Simulation summary

At the MACE-MPA-0 (machine-learned potential) level, cubic BaZrO3 (Pm-3m) (+1% uniaxial strain along [111]) shows an energy relative to the unstrained cell of 0.924 meV/atom and a uniaxial stress, positive in tension of 1.913 GPa.

At the DFT (r2SCAN) level, Al8Co2MgCa (Cmmm) ((001) in-plane biaxial strain of -1%) (remark: doubtful: it includes the strain energy of another functional's geometry) shows an energy relative to the unstrained cell of -1.738 meV/atom.

According to PET-MAD-S 1.6 (machine-learned potential), V2Se8I (I422) (+0.75% uniaxial strain parallel to [110]) has an energy relative to the unstrained cell of 0.097 meV/atom and a uniaxial stress, positive in tension of 0.173 GPa.

According to DFT-PBE, ordered Cd0.5Mg0.5SnO3 (R3) ((11-20) in-plane biaxial strain of +2.4%) has an energy relative to the unstrained cell of 9.193 meV/atom and a mean in-plane stress, positive in tension of 4.701 GPa.

According to MACE-MPA-0 (machine-learned potential), ordered Sn0.5Si0.5O2 (C2) (uniaxial [010] strain of +1.5%, laterally clamped) has an energy relative to the unstrained cell of 0.630 meV/atom and a uniaxial stress, positive in tension of 0.719 GPa.

According to DFT-PBEsol, Al3Cu4Ag3 (P3m1) (under biaxial strain of +4.5% in the (0001) plane, other dimensions fixed) (remark: doubtful) has an energy relative to the unstrained cell of 39.92 meV/atom.

At the DFT-PBEsol level, InVO4 (indium orthovanadate) (I4_1/a) (-1.5% uniaxial strain parallel to [110]) shows an energy relative to the unstrained cell of 0.786 meV/atom and a uniaxial stress, positive in tension of -1.447 GPa.

According to PET-MAD-S 1.6 (machine-learned potential), Al4SbAs3 (P-43m) (+0.75% biaxial strain in the (001) plane) has an energy relative to the unstrained cell of 0.705 meV/atom and a mean in-plane stress, positive in tension of 0.657 GPa.